At the r2SCAN + T-matrix and Boltzmann transport level, a Hf-for-C substitution (Hf_C) in zinc-blende silicon carbide (charge +2, Hf relaxed off the site, like an interstitial beside a vacancy, no free-carrier scattering) (remark: this method missed its lab check on dopants that give free carriers; the defect's scattering is probably a little low; may not be converged in the phonon mesh; rough, as it's largely extrapolated to long waves) shows a phonon heat conductivity for 1 × 10²¹ defects per cubic centimeter at 300 K of 35.0 W/(m K).